Calculated properties

crystal	symmetry	case	method	remark	isotropic ⁶⁹Ga hyperfine coupling a [MHz]	axial ⁶⁹Ga hyperfine coupling b (A∥ = a + 2b) [MHz]
wurtzite gallium nitride	P6<sub>3</sub>mc	Ca<sub>Ga</sub>–Al<sub>Ga</sub>, charge 0, spin 1/2, about C1 symmetry, nucleus: Ga with 4 N at 1.93 to 1.96 Å, 1.96 Å from the atom with the most spin	r2SCAN on HSE06 geometries	the isotropic part lacks core polarization; in a test radical the isotropic part was over 25% off the all-electron value	-89.0	2.14